Computed values

When a Ga atom (bonded to 4 O at 1.83 to 1.87 Å) in reduced-density amorphous InGaZnO<sub>4</sub> (ρ = 5.53 g cm⁻³) (quenched sample no. 8, free of defects) is calculated with r2SCAN with semicore states (remark: such values missed their lab check; a learned potential made the glass), the quadrupole coupling C_Q of ⁷¹Ga is -15.7 MHz.